## aqueous Si–Si hydrolysis of the silicon model cluster SiH2(SiH3)–SiH3, +6 explicit H2O, pure H2O, direct, no adduct
r2SCAN-D4/SMD//B3LYP-D4 results
remark: this method missed its lab check; the change with temperature is unreliable
log10 of the Eyring rate per bond in s⁻¹ (80 °C, in pure water): -5.4
log10 of the Eyring rate per bond in s⁻¹ (160 °C, in pure water): -3.5

## rearranged form of fluorinated α-Al2O3(1-102), with terminal F and bridging F, after adsorbing 3.3 HF per nm², removal of one surface atom as AlF3(g), surface area of 1.22 nm² per cell
RPBE//r2SCAN+rVV10 results
remark: not checked against measurements; a rebuilt layer, which a real surface needn't reach; an upper bound
removal energy (at the easiest site found, with any ligands taken from the surface): 1.58 eV

## AlN, Mg-H pair (Mg_Al–H_i), charge -1, spin 1/2, about Cs symmetry, nucleus: H with 3 Al at 1.97 to 2.06 Å and 3 N at 2.07 to 2.14 Å, part of the defect and with the most spin
DFT-HSE06 results
remark: this charge is never the stable one
isotropic ¹H hyperfine coupling a: 1112 MHz
axial ¹H hyperfine coupling b (A∥ = a + 2b): 1.40 MHz
net spin on the atom (in its Voronoi cell): 0.529 electrons
net s spin on the atom (in its PAW sphere): 0.290 electrons
net p spin on the atom (in its PAW sphere): 0.002 electrons

## reaction CH3OH* → CH3* + OH* on Ir(111) precovered with 1.9 (MeCp) per nm², in-plane cell area 1.61 nm²
harmonic transition-state theory on RPBE//rev-vdW-DF2 results
log10 of the forward rate constant in s⁻¹ (200 °C): -11.8
log10 of the forward rate constant in s⁻¹ (300 °C): -7.7
log10 of the forward rate constant in s⁻¹ (400 °C): -4.8
log10 of the backward rate constant in s⁻¹ (300 °C, per site at unit coverages): -6.3
log10 of the reaction probability per collision from the gas (300 °C, if the layer doesn't block it): -22.9

## m-ZrO2, Si-Y pair (Si_Zr–Y_Zr), defect charge of -1
DFT-r2SCAN results
Bader charge of O (one atom 0.5 Å from the defect's centre): -1.51 e
Bader charge of Zr (one atom 2.5 Å from the defect's centre): 2.63 e
Bader charge of O (one atom 2.6 Å from the defect's centre): -1.31 e
Bader charge of O (one atom 2.7 Å from the defect's centre, the lower in value of 2 sorts there): -1.50 e
Bader charge of O (one atom 2.7 Å from the defect's centre, the higher in value of 2 sorts there): -1.37 e
Bader charge of O (one atom 2.9 Å from the defect's centre, the lower in value of 2 sorts there): -1.47 e

## gas-phase protonolysis TS for TaBr4Cl + HCl → TaBr3Cl2 + HBr, singlet PES
ωB97X-D3(BJ) results
H-Br distance (forming bond): 1.66 Å
H-Br Mayer bond order (forming bond): 0.50

## bare (10-10)-oriented GaN surface, ordered monolayer of the phosphonic acid C11H25O3P (R-PO(OH)2 → RPO3H* + H*, R = undecyl, H* on a surface anion), packing density 2.43 molecules/nm², 2 per supercell
BEEF-vdW on rev-vdW-DF2 geometries results
remark: this kind of calculation missed its lab check; such changes were mostly too negative; protons moved, so the layer isn't quite the equation's product
change in work function on coating (the step in the vacuum level, with no band bending): 0.68 eV

## m-HfO2, Pd substituting for Hf, charge -3, spin 1/2, about C1 symmetry, nucleus: Pd with 4 O at 2.09 to 2.26 Å, part of the defect and with the most spin
DFT-HSE06 results
net spin on the atom (in its Voronoi cell): 0.770 electrons
net s spin on the atom (in its PAW sphere): -0.002 electrons
net d spin on the atom (in its PAW sphere): 0.773 electrons

## amorphous Ga-Zn oxide (Ga:Zn = 5:1), O atom (neighbours Ga at 1.82 Å (which has 4 O), Zn at 1.91 Å (4 O), Ga at 1.92 Å (5 O)), defect-free, quenched sample 4, 1 eV broadening, energy scale calibrated to ZnO's measured peak
r2SCAN with half a core hole results
remark: such values missed their lab check; a learned potential made the glass
onset of the O K-edge absorption (where the cross-section reaches 0.25 Mb): 532.62 eV
centroid of the O K-edge absorption (over 528 to 548 eV): 539.59 eV
peak energy of the O K-edge absorption (1st of 5 peaks): 535.4 eV
peak energy of the O K-edge absorption (2nd of 5 peaks): 537.0 eV
peak energy of the O K-edge absorption (3rd of 5 peaks): 539.5 eV
peak energy of the O K-edge absorption (4th of 5 peaks): 541.4 eV

## a-In–Ga–Zn–O with cation ratio In:Ga:Zn = 4:1:1, O atom (bonded to 4 In; to 3 In without the defect; 3.73 Å from the defect) at interstitial H (charge -1; as a hydroxyl; nearest metals In at 2.6 Å, In at 2.6 Å, In at 2.7 Å, Ga at 3.1 Å and In at 3.1 Å)
LAK on r2SCAN geometries results
remark: such values missed their lab check; a learned potential made the glass; metals trap two of the electrons, and in HSE06 such forms are almost never as stable as charge +1; includes a lasting rearrangement of the glass
quadrupole coupling C_Q of ¹⁷O: 2.34 MHz

## AuAl2 (Fm-3m), Ti migration by the vacancy mechanism, on Al's site, paired with a vacancy of Al
RPBE on r2SCAN geometries results
remark: not checked against measurements; activation energies built on it missed their lab check
migration barrier (in all three dimensions): 0.93 eV
top of the highest hop in which the guest moves (above the lowest guest-vacancy pair): 0.86 eV

## Cu(100) (clean surface), O atom (bonded to O, and to 2 Cu of the surface; one of 2 alike) of intact adsorbed O3, adsorbed at a surface density of 0.99 × 10¹⁴ per cm²
RPBE ΔSCF on r2SCAN+rVV10 geometries results
remark: not checked against measurements; at best metastable, as a reacted form is lower
core-level O 1s binding-energy shift (relative to O bonded to O in gaseous O3, after adding the adsorbate-free surface's work function): -6.32 eV

## AlH2Cp adsorbed on Al-terminated Ni2Al3(10-11)
rev-vdW-DF2 results
remark: this method missed its lab check on binding energies; an adsorbate's ring lies on the surface, and has nearly left its metal
harmonic free energy of adsorption at 10 Pa (200 °C): -0.87 eV
harmonic free energy of adsorption at 10 Pa (300 °C): -0.54 eV
harmonic free energy of adsorption at 10 Pa (400 °C): -0.22 eV

## Ge–Si bond oxidation reaction between Ge(SiH3)2(OH)-SiH3 (cluster representation of SiGe) and the aqueous H2O2/HF system, 3 extra explicit H2O, preassociated etchant at 1 mol/L, multistep oxidation
ωB97M-V/C-PCM//B3LYP-D4 results
remark: this method missed its lab check; the change with temperature is unreliable; ωB97M-V's barriers for Ge and SiGe are far above those from measured etch rates
log10 of the Eyring rate per bond in s⁻¹ (80 °C, 1 mol/L of preassociated etchant): 0.9

## cubic HfN (Fm-3m), Cl trapped at a vacancy of Hf, Cl coordinated by 6 N and 4 Hf, vacancy formation energy included, Cl referenced to Cl2 gas and removed Hf to elemental Hf
PBEsol on rescaled r2SCAN geometries results
remark: not checked against measurements
solution energy (without zero-point energy): 5.59 eV
solution energy (with zero-point energy from r2SCAN): 5.63 eV

## Zn in fcc Rh (at the Σ3 (111)[1-10] coherent twin STGB), substitutional at Rh site, 3.2 solute atoms/nm²
DFT-r2SCAN results
shortest Zn-Rh distance: 2.68 Å
Bader charge of the Zn solute: 0.50 e
expansion normal to the boundary, relative to the clean one: 0.00 Å

## α-cristobalite SiO2(101) with 4.9 single silanols per nm², band of the Si-O stretch of OH bonded to Si (mixed with the torsion of OH bonded to Si; 2 modes per cell) at the reacting site after the step O-H* + Hf(NEtMe)4 → O-Hf(NEtMe)3* + HNEtMe, 1.6 nm² cell
r2SCAN+rVV10 results
remark: such values missed their lab check in r2SCAN+rVV10; the product may have lower forms
harmonic wavenumber (intensity-weighted mean): 977 cm-1
harmonic wavenumber with D in place of H: 893 cm-1

## BSG (Si30B8O72, B:Si = 4:15), reaction B-O + H2 → B-H + H-O of one molecule with one B-O bond, for one 1.37 Å B–O bond chosen for a low-energy transition state, attacked B bonded to 3 O, leaving O bonded to 1 B and 1 Si with a bond angle of 125°
r2SCAN+rVV10 results
remark: barely checked against measurements; the glass is a bond-switching model; probably about 0.2 eV too low, to judge by coupled cluster on molecules; the attacked bond doesn't fully break
transition-state energy (relative to the free gas and the empty glass): 1.84 eV
activation barrier (from the molecule's lowest state beside the bond): 1.91 eV

## unpassivated germanium (100) in the p(2×2) tilted-dimer structure, F atom (bonded to C; F-C 1.37 Å; one of 4 alike) of intact adsorbed hexafluorobutadiene, adsorbed at a surface density of 0.78 × 10¹⁴ per cm²
r2SCAN ΔSCF on r2SCAN+rVV10 geometries results
remark: its lab check passed, but had no case like this
core-level F 1s binding energy (from the vacuum level of the adsorbate-free surface, calibrated to one measured line): 691.14 eV

## hexagonal Ru (P63/mmc), Mn-O pair (Mn on Ru's site and interstitial O), supercell: 96 sites, separation: 1.77 Å, shared host neighbors: none, Ru neighbors of O: 3
DFT-r2SCAN results
shortest O-Ru distance: 1.92 Å

## SiH2I adsorbed on Si-terminated tetragonal WSi2(112) precovered with 4.0 N(CH3)2 per nm², in-plane cell area 1.24 nm²
r2SCAN+rVV10//rev-vdW-DF2 results
remark: the same calculation in rev-vdW-DF2 missed its lab check on clean surfaces; an adsorbed state may be short-lived
change in adsorption energy from the clean surface (positive if weaker): 0.51 eV

## V_O defect in the interface region of a-La2O3 on a-SiO2, interface 2, depth 1.5 Å into a-SiO2, CN(La) = 1, CN(Si) = 2
DFT-HSE06 results
remark: one site in one model
net spin moment (charge state +1): 1 μB
shortest distance across the vacancy, Si-La (charge state +1): 3.31 Å
largest Hirshfeld spin of one atom, on Si (charge state +1): 0.59 μB

## bare W(110), reaction AlHMe2 → AlMe2* + H* (dissociative adsorption), 1.13 nm² cell
rev-vdW-DF2//r2SCAN+rVV10 results
remark: r2SCAN+rVV10 missed its lab check on barriers; a barrierless path may exist; a lower path may exist
activation barrier (from the adsorbed state): 0.12 eV
transition-state energy (relative to the separated reactants): -2.58 eV
reverse barrier: 0.16 eV

## amorphous In-Zn-O with In:Zn = 5:1, O atom (neighbours Zn at 1.86 Å (which has 4 O), Zn at 2.01 Å (5 O), In at 2.12 Å (5 O), In at 2.27 Å (5 O); 2.72 Å from the defect) at an O vacancy (charge 0; the missing O was bonded to 2 In and 2 Zn; nearest metals In at 1.6 Å, Zn at 1.9 Å, In at 2.2 Å, Zn at 2.7 Å and In at 3.8 Å), 1 eV smearing, energy calibration from the experimental ZnO peak position
r2SCAN with half a core hole results
remark: such values missed their lab check; a learned potential made the glass; it may ionize in a larger cell
onset of the O K-edge absorption (where the cross-section reaches 0.25 Mb): 531.60 eV
centroid of the O K-edge absorption (over 528 to 548 eV): 538.76 eV
peak energy of the O K-edge absorption (1st of 3 peaks): 534.4 eV
peak energy of the O K-edge absorption (2nd of 3 peaks): 538.4 eV
peak energy of the O K-edge absorption (3rd of 3 peaks): 541.3 eV